Q: What does RPBE give for S substitutional for Al at the θ-CuAl2 (211) twin boundary (one solute atom per 0.74 nm²) (remark: not checked against measurements; the solute relaxes over 1 Å off that site)?
A: The ΔE_seg for the lowest-energy segregation site, bulk CuAl2 substitutional reference (negative = attractive) is -0.31 eV.